Computed values

| Compound | System | lab value | Theory | Result |
|---|---|---|---|---|
| bcc potassium | -1.6% biaxial strain in the (110) plane | unstrained K (bcc, Im-3m): density 0.86 g/cm³ | GGA-PBEsol | density 0.932 g/cm³; mean distance to the nearest neighbour 4.446 Å; shortest distance from K to its first shell of neighbours 4.446 Å; longest distance from K to its first shell of neighbours 4.535 Å; strain normal to the (110) plane 1.334 % |
| hexagonal close-packed rubidium | - | Rb (Im-3m): density 1.532 g/cm³ (at STP) | GGA-PBEsol | density 1.637 g/cm³; mean distance to the nearest neighbour 4.940 Å; lattice constant a 4.997 Å; lattice constant c 8.020 Å; shortest distance from Rb to another atom 4.940 Å |